DFT results

Formula & Symmetry & Case & Method & Remark & Result \\
\hline
c-Si & - & C interstitial, uncharged & r2SCAN + T-matrix & not checked against measurements; rough, as its electronic state depends on the k-points; rough, as an atom is too loosely held to be harmonic & lowest phonon scattering resonance frequency (sharp or broad) from phase-shift analysis 2.9 THz \\
wurtzite ZnO & P63mc & N on O's site next to a vacancy of Zn, net spin 1 μB at charge 0 and 2 μB at charge -1, in a metastable form at charge 0 & hybrid DFT (HSE06) & one charge is never the lowest (negative U); may be a broken-symmetry spin state; such energies were too low in their lab check & vertical luminescence energy for conduction-band electron capture, initial defect charge 0 0.95 eV; vertical photoionization energy for electron emission from charge state -1 2.37 eV; vertical photoluminescence energy for hole capture at charge -1 0.17 eV; vertical optical ionization energy, hole to the valence band, initial charge state 0 1.60 eV \\
α-Al$_2$O$_3$ & - & Cr incorporated on the Al sublattice, charge +1, spin 1, about C1 symmetry, nucleus: Al with 6 O at 1.85 to 1.96 Å, 3.27 Å from the atom with the most spin & PBEsol on HSE06 geometries & - & quadrupole coupling constant C$_Q$(²⁷Al) -1.68 MHz; ∫(ρ↑ − ρ↓) dV over the atom's Voronoi cell 0.004 electrons \\
AlN(10-10), with one NH2 on each top Al and one H on each top N & - & reaction N-AlCl2* + NH3 + NH3 → N-AlCl(NH2)* + NH3·HCl (co-reactant's ligand exchange; following N-H* + AlCl3 → N-AlCl2* + HCl; the grafted Al is bonded to one N and two NH2 of the surface), 0.93 nm² cell & HSE06-D3(BJ)//r2SCAN+rVV10 & not checked against measurements; other bonds change too & E(adsorbed products before desorption) − E(separated reactants) -0.53 eV \\
amorphous multicomponent oxide with In, Ga and Zn cations in a mole ratio of 1:3:6 & - & Zn atom (neighbours O at 1.88, 1.90 and 1.93 Å; nearest metal Zn at 2.84 Å; 2.27 Å from the defect) at an O vacancy (charge +2; the missing O was bonded to 1 Ga and 2 Zn; nearest metals Zn at 2.3 Å, Zn at 2.4 Å, Zn at 2.9 Å, Ga at 3.0 Å and Ga at 3.1 Å) & LAK ΔSCF on r2SCAN geometries & not checked against measurements; a learned potential made the glass; includes a lasting rearrangement of the glass; without the cell's charged background, about 0.2 eV higher per unit of positive charge & Zn 2p core-level binding energy shift relative to the Zn average in the defect-free film 0.65 eV \\
Ta$_2$O$_5$ with an amorphous structure & - & reaction Ta-O + HBr → Ta-Br + H-O of one molecule with one Ta-O bond, in the product state for one representative 1.9 Å Ta–O bond, attacked Ta initially coordinated by 6 O, leaving O by 3 Ta at 125° and 140° to that bond & r2SCAN+rVV10 & a learned potential made the glass; other bonds change too; the molecule splits at another bond first; the attacked bond doesn't fully break & distance between the attacked Ta and the leaving O 2.11 Å; Ta–Br distance (attacked atom to the molecule's Br) 2.58 Å; distance between the attacking molecule's bromine and the transferring hydrogen 5.12 Å; r(leaving O···transferred H) 0.98 Å \\
amorphous multicomponent oxide with In, Ga and Zn cations in a mole ratio of 2:1:2 & - & In atom (bonded to 6 O; 3.91 Å from the defect) at an O vacancy holding two H (charge 0; as two H on metals; the missing O was bonded to 2 In and 1 Zn; nearest metals Zn at 2.0 Å, In at 2.1 Å, Zn at 2.9 Å, In at 3.1 Å and Zn at 3.4 Å) & DFT (r2SCAN) & not checked against measurements; a learned potential made the glass; includes a lasting rearrangement of the glass; with the core hole its sign may differ & initial-state indium 1s core-electron binding energy minus its mean value in the film without defects -0.13 eV; change in the atom's initial-state In 1s binding energy on introducing the defect 0.42 eV \\
NaCl & Fm$\bar{3}$m & stretched along [100], otherwise unconstrained & DFT (r2SCAN) & - & volume strain ε$_V$ in tension at ε = 1% 0.7 %; volume strain ε$_V$ in tension at ε = 2.5% 1.7 %; volume strain ε$_V$ in tension at ε = 5% 3.5 %; volume strain ε$_V$ in tension at ε = 7.5% 5.3 %; volume strain ε$_V$ in tension at ε = 8.1% 5.8 %; volume strain ε$_V$ in tension at ε = 8.8% 6.3 % \\